DFT results

We ran GGA-PBEsol on in-plane diffusion of Si in the Σ3 (111)/[1-10] symmetric tilt GB of BCC W (remark: the same calculation in r2SCAN missed its lab check) and found that its energy barrier for Si interstitial or interstitialcy migration along [1-10] is 2.34 eV and its energy barrier for Si interstitial or interstitialcy migration along [11-2] is 2.34 eV.